rhombohedral SnGe (R-3m, rhombohedral), (0001) surface plane, slab thickness 21.5 Å, H-passivated
functional: DFT-PBE
nucleus-to-nucleus film thickness excluding hydrogen atoms: 18.52 Å
shortest distance between non-H atoms: 2.488 Å

Ge3Si (P63mc), (10-10) surface, 3.5 Å film, hydrogen-capped
functional: DFT-PBE
nucleus-to-nucleus film thickness excluding hydrogen atoms: 2.261 Å
shortest distance between non-H atoms: 2.414 Å

rhombohedral SiGe (R-3m, rhombohedral), (11-20) surface plane, slab thickness 4.0 Å, H-passivated
functional: DFT-PBE
nucleus-to-nucleus film thickness excluding hydrogen atoms: 1.957 Å
shortest distance between non-H atoms: 2.351 Å

zinc-blende tin monocarbide, (110) surface plane, slab thickness 7.1 Å, H-passivated
functional: DFT-PBEsol
nucleus-to-nucleus film thickness excluding hydrogen atoms: 5.324 Å
shortest distance between non-H atoms: 2.156 Å

GeSiC2 (I-42d), (110) surface, 9.5 Å film, hydrogen-capped
functional: DFT-PBE
nucleus-to-nucleus film thickness excluding hydrogen atoms: 7.948 Å
shortest distance between non-H atoms: 1.872 Å

4H-germanium (P6<sub>3</sub>/mmc, hexagonal), (0001) surface plane, slab thickness 13.2 Å, H-passivated
functional: DFT-PBEsol
nucleus-to-nucleus film thickness excluding hydrogen atoms: 10.55 Å
shortest distance between non-H atoms: 2.442 Å

zinc-blende carborundum, (110) surface plane, slab thickness 6.2 Å, H-passivated
functional: DFT (r2SCAN)
nucleus-to-nucleus film thickness excluding hydrogen atoms: 4.592 Å
shortest distance between non-H atoms: 1.864 Å

cubic elemental silicon (Ia-3, cubic), (110) surface plane, slab thickness 7.1 Å, H-passivated
functional: DFT-PBE
nucleus-to-nucleus film thickness excluding hydrogen atoms: 6.831 Å
shortest distance between non-H atoms: 2.312 Å

tetragonal SnSi<sub>2</sub>Ge<sub>3</sub> (I-4m2, tetragonal), (100) surface plane, slab thickness 8.1 Å, H-passivated
functional: DFT-PBEsol
nucleus-to-nucleus film thickness excluding hydrogen atoms: 6.215 Å
shortest distance between non-H atoms: 2.389 Å

trigonal GeSi<sub>3</sub> (P3m1, trigonal), (11-20) surface plane, slab thickness 11.7 Å, H-passivated
functional: DFT-PBE
nucleus-to-nucleus film thickness excluding hydrogen atoms: 9.781 Å
shortest distance between non-H atoms: 2.358 Å

Ge2Si (Pmn21), (100) surface, 3.9 Å film, hydrogen-capped
functional: DFT (LDA)
nucleus-to-nucleus film thickness excluding hydrogen atoms: 1.937 Å
shortest distance between non-H atoms: 2.366 Å

trigonal SnSiGe<sub>2</sub> (P3m1, trigonal), (11-20) surface plane, slab thickness 6.2 Å, H-passivated
functional: DFT-PBE
nucleus-to-nucleus film thickness excluding hydrogen atoms: 4.320 Å
shortest distance between non-H atoms: 2.425 Å

hexagonal SiSn (P-6m2, hexagonal), (0001) surface plane, slab thickness 13.9 Å, H-passivated
functional: DFT (r2SCAN)
nucleus-to-nucleus film thickness excluding hydrogen atoms: 11.09 Å
shortest distance between non-H atoms: 2.368 Å

monoclinic SnSiGe (Cm, monoclinic), (010) surface plane, slab thickness 4.2 Å, H-passivated
functional: DFT-PBE
nucleus-to-nucleus film thickness excluding hydrogen atoms: 2.522 Å
shortest distance between non-H atoms: 2.399 Å

GeSi2 (P3m1), (11-20) surface, 7.8 Å film, hydrogen-capped
functional: DFT (r2SCAN)
nucleus-to-nucleus film thickness excluding hydrogen atoms: 5.842 Å
shortest distance between non-H atoms: 2.340 Å

trigonal Ge<sub>2</sub>Sn (P-3m1, trigonal), (10-11) surface plane, slab thickness 3.5 Å, H-passivated
functional: DFT-PBE
nucleus-to-nucleus film thickness excluding hydrogen atoms: 0.935 Å
shortest distance between non-H atoms: 2.484 Å